Simulation summary

Q: What does RPBE give for a regular Ga-O bond near the interface of SiO2 on the polar faces of GaN (0.0 Å into the GaN from interface 1, the Ga face, (0001), of GaN against SiO2, total charge 0, reaction: among the atoms of Ga-O + HF, a step that breaks Ga-O, Ga-F and O-H and forms Ga-F, Ga-O and O-H) (remark: one path at one site in one model; a more direct path may be much lower; may include a change elsewhere in the stack; not checked against measurements)?
A: The energy of the transition state relative to the neutral site alone and HF in the gas is -0.10 eV.

Q: What does r2SCAN give for regular silicon-oxygen bond near the interface of amorphous La₂O₃ on amorphous SiO₂ (2.7 Å into the amorphous SiO2 from interface 1, total charge 0, reaction: among the atoms of Si-O + HF, a step that breaks La-F, La-O, La-O, La-O, La-F, O-Si and O-H and forms La-O, La-O, La-O, La-O, La-H, O-H and Si-F) (remark: one path at one site in one model; a more direct path may be much lower; may include a change elsewhere in the stack; the top is that of the reactants' approach, before the bond breaks; not checked against measurements)?
A: The energy of the transition state relative to the neutral site alone and HF in the gas is -0.49 eV.